Computed values

| crystal | system | functional | remark | ground-state QTAIM charge of Ti [e] | QTAIM charge of Ti in the presence of the core hole, including the hole's charge [e] | screening electrons gained by the adsorbate with the core hole (Bader count, which overstates charge transfer) |
|---|---|---|---|---|---|---|
| adsorbate-free W (110) facet | Ti atom (in C6H18N3Ti; bonded to 3 N, and to 2 W of the surface) of the adsorbed product of the step Ti(NMe2)4 → Ti(NMe2)3* + NMe2*, surface concentration Γ = 0.88 nm⁻² | r²SCAN on r²SCAN+rVV10 geometries | the product may have lower forms | 1.62 | 1.23 | 1.19 |